DFT results

compound	system	theory	remark	result
O interstitial in an amorphous In-Zn mixed oxide (In:Zn = 1:1 by moles of metal)	at a site where it rests at charge 0 as a peroxide ion, with O bonded to Zn at 2.04 Å, In at 2.19 Å, In at 2.21 Å, and O bonded to Zn at 2.16 Å, In at 2.23 Å	HSE06 hybrid DFT	a learned potential made the glass; not checked against measurements, and a related check on crystals missed; a single hole may be bound too weakly; one site in one model	(0/-) acceptor level below the conduction band 0.50 eV; (-/2-) double acceptor level below the conduction band 0.66 eV; (0/-) acceptor level above the valence band 1.44 eV; (-/2-) double acceptor level above the valence band 1.28 eV
H_i defect in amorphous In-Ga-Zn oxide, cation ratio In:Ga:Zn = 3:2:1	174-atom sample no. 7	HISS	a learned potential made the glass; not checked against measurements	(+1/-1) CTL below the CBM (minimum-energy site for each charge, hydridic H only at -1) -0.73 eV; (+1/-1) charge transition level below the conduction band minimum, between the most stable site of each charge state -0.28 eV